DFT results

PtAu2Sn2Bi2 intermetallic (space group C2/m) | r2SCAN | EFG tensor eigenvalue Vzz for Pt: -13.0 ×10²¹ V/m² | EFG asymmetry parameter η at the Pt site: 0.82 | EFG tensor eigenvalue Vzz for Au: 9.17 ×10²¹ V/m² | EFG asymmetry parameter η at the Au site: 0.15 | magnitude of e²qQ/h at the Au site: 121 MHz | highest Au NQR frequency: 60.9 MHz
IrVTe4 (space group Cm), 193Ir Mössbauer spectrum | r2SCAN+rVV10 | quadrupole splitting ΔEQ of Ir: 0.90 mm/s | EFG tensor eigenvalue Vzz for Ir: 5.82 ×10²¹ V/m² | EFG asymmetry parameter η at the Ir site: 0.20
SrVO(PO4) (space group C2/c) | r2SCAN + spin-orbit coupling | orbital magnetic moment of vanadium with spins along [−0.37 0 1]: -0.033 Bohr magnetons | orbital magnetic moment of vanadium with spins along [1 0 0.62]: -0.025 Bohr magnetons
scandium tungsten oxide (Sc2WO6) (space group P42/mnm), Cl_O, 4f position, fractional coordinates 0.29, 0.29, 0, optimal growth conditions for forming this defect | r2SCAN with HSE06 band edges (remark: further charges may be stable) | formation energy for EF in the middle of the band gap: 1.01 eV
CdSb-type ZnSb | r2SCAN + spin-orbit coupling (remark: The undoped crystal's own electrons and holes change the coefficient by 10 μV/K or more up to 10¹⁹ per cm³ at 600 K and up to 10¹⁹ at 900 K, and the second set's often at heavier doping and lower temperature too. Those values, of which some even have their sign reversed, hang on the gap, and on giving electrons and holes the same relaxation time. r2SCAN usually makes a gap too narrow) | intrinsic c-axis thermopower at 900 K: 18 uV/K
Ti3FeCo4 (space group P4/mmm) | r2SCAN + spin-orbit coupling | magnetocrystalline anisotropy energy per unit volume: -0.51 MJ/m³ | magnetocrystalline anisotropy energy: -0.066 meV per magnetic atom
Ba2TiSnO6 (space group Fm-3m), Nb on Ti's site, in the growth that favours it most | r2SCAN with HSE06 band edges (remark: further charges may be stable) | formation energy for EF in the middle of the band gap: -0.75 eV
yttrium aluminum sulfide (Y6AlS4) (space group Cmcm) | r2SCAN | interstitial electron count per f.u.: 0.17
Co3Ir2 intermetallic (space group C2/m) | r2SCAN | rms atomic displacement of cobalt per Cartesian direction at 0 K: 0.040 Å | rms atomic displacement of iridium per Cartesian direction at 0 K: 0.028 Å
BaPtIO6 (space group P312) | r2SCAN | electron density-of-states effective mass: 7.2 m_0 | conduction band effective density of states Nc at 300 K: 4.8e+20 per cm³ | energy separation to the next conduction band of the same spin: 0.60 eV | valence-band hole effective mass: 22 m_0 | valence-band density-of-states effective mass: 27 m_0 | VB effective density of states at 300 K: 3.6e+21 per cm³
V5Mn4Ru intermetallic (space group P4/mmm) | r2SCAN + spin-orbit coupling | magnetocrystalline anisotropy energy: 0.0099 meV per magnetic atom
La2Pd3PtZn4 (space group P-4m2) | r2SCAN | EFG tensor eigenvalue Vzz for Pt: 10.5 ×10²¹ V/m² | EFG asymmetry parameter η at the Pt site: 0.00
Ba5Zn4 intermetallic (space group C2/m) | r2SCAN | bare plasma frequency ωpl: 0.80 eV | rms electron group velocity at EF: 1.69 ×10⁵ m/s | resistivity–mean free path product (ρλ): 139 ×10⁻¹⁶ Ω m² | smallest principal plasma frequency: 0.78 eV | plasma frequency along the direction where it is highest: 0.81 eV | ρλ along the most favorable axis: 134 ×10⁻¹⁶ Ω m²
Bi2NiGeO6 (space group R3) | r2SCAN+U | rms atomic displacement of bismuth per Cartesian direction at 298 K: 0.079 Å | rms atomic displacement of nickel per Cartesian direction at 298 K: 0.071 Å | rms atomic displacement of germanium per Cartesian direction at 298 K: 0.064 Å | rms atomic displacement of oxygen per Cartesian direction at 298 K: 0.084 Å
Ni5Rh2Pt2 intermetallic (space group C2/m) | r2SCAN + spin-orbit coupling | magnetocrystalline anisotropy energy per unit volume: 0.13 MJ/m³ | magnetocrystalline anisotropy energy: 0.013 meV per magnetic atom
magnesium iridium germanide (Mg4IrGe) (space group C2/c), iridium-193 Mössbauer spectra | r2SCAN | quadrupole splitting ΔEQ of Ir: -7.01 mm/s | EFG tensor eigenvalue Vzz for Ir: -45.4 ×10²¹ V/m² | EFG asymmetry parameter η at the Ir site: 0.09